Calculated properties

ordered Mg₀.₅Zn₁.₅Y [P3̄m1], La-on-Y substitution (LaY) (site 3 of 3), substitution level 1/12 / r2SCAN meta-GGA / density of states within about 0.4 eV of the Fermi level: 0.476 states/eV per atom